Simulation summary

One impact of a neutral 25 eV Ar atom on Si(100)-(2×1), with one H on each dimer atom, after 6.8 exchanges per nm² of H for Cl (incident along the normal, on a line that passes 1.95 Å from Cl 1.9 Å above the top and 1.23 Å from Si 2.5 Å below the top, slab at 0 K, depths below the host's highest atom, negative above it) was studied in r2SCAN molecular dynamics (remark: one trajectory, not a mean), where its potential energy change at 39.2 fs equals 2.01 eV, its potential energy change at 45.9 fs equals 1.70 eV, its potential energy change at 66.5 fs equals 14.05 eV, its potential energy change at 118.3 fs equals 17.06 eV, its potential energy change at 328.3 fs equals 15.05 eV and its potential energy change at 487.3 fs equals 11.47 eV.